First-principles data

With r²SCAN + defect scattering theory, we obtain for tetragonal lanthanum disilicide (No. 141) (remark: not checked against measurements) a residual resistivity per at.% of excess La (dilute limit, with Si vacancy as the compensating defect) of 61.2 μΩ cm and a residual resistivity per at.% of excess Si (dilute limit, with La vacancy as the compensating defect) of 17.7 μΩ cm.